Calculated properties

With DFT (PBEsol), we obtain for Al3Co4Si in R3 (remark: doubtful) a volume of 11.4 Å³ per atom. With DFT (PBEsol), we obtain for L12 In3Sc (-3.6% uniaxial strain along [111]) (remark: doubtful) a mean Fermi velocity of 5.685 10⁵ m/s and an energy relative to the unstrained cell of 8.406 meV/atom. With DFT (PBE), we obtain for fluorite-type tin dioxide (remark: without LO-TO splitting) a top optical phonon of 503 cm⁻¹. In the lab, SnO2 (rutile, P42/mnm) shows a highest zone-centre phonon of 776 cm⁻¹ (single crystal, B2g, Raman). Calculations on an atomically thin sheet of MoWO6 (-0.75% biaxial strain in its plane) with PET-MAD-S 1.6 (machine-learned potential) yield an energy relative to the unstrained cell of 1.746 meV/atom and a mean in-plane stress, positive in tension of -2.152 N/m. With PET-MAD-S 1.6+D3(BJ) (machine-learned potential), we obtain for Sc2GaY3N6 in Cm a bulk modulus of 151 GPa. With MACE-MPA-0 (machine-learned potential), we obtain for Ti2GeSi3 in Amm2 an energy of formation of -0.35 eV per atom. With DFT (r2SCAN), we obtain for HfTiO4 (hafnium titanate) in I-4m2 a mean electron mass of 0.84 electron masses. Calculations on InScYN3 in P3m1 with optB88-vdW yield a volume of 13.0 Å³ per atom. Calculations on MoSeTe in P-3m1 (-1.2% biaxial strain in the (0001) plane) with PBE0@PBE yield a calculated smallest direct gap of 2.521 eV. With DFT (PBE), we obtain for Na2K2OBr2 in I4/mmm a calculated band gap of 1.06 eV. Calculations on an atomically thin sheet of BP (boron phosphide) with PW91 yield an ionization potential of 5.14 eV. Calculations on NiCo4Ru3 in Amm2 with DFT (PBEsol) yield an energy of formation of 0.11 eV per atom. Calculations on Zn2CdS3 in P3m1 (-3% uniaxial strain along [11-20]) with HSE06@PBE yield a calculated smallest direct gap of 2.257 eV. Calculations on VNb3O8 in Cmmm with DFT (r2SCAN) (remark: not the ground state) yield a lattice constant a of 6.706 Å, a lattice constant b of 6.768 Å, a lattice constant c of 6.066 Å, a density of 5.521 g/cm³ and a mean distance to the nearest neighbour of 1.999 Å. With DFT (PBEsol), we obtain for AsNbO4 in Pna21 a lattice constant a of 5.440 Å, a lattice constant b of 4.899 Å, a lattice constant c of 11.81 Å, a density of 4.890 g/cm³, a mean distance to the nearest neighbour of 1.856 Å and a shortest distance from Nb to its first shell of neighbours of 1.843 Å. Calculations on Sn8AuNi in C222 (+3% uniaxial strain along [001]) with DFT (r2SCAN) yield a calculated band gap of 0.00 eV.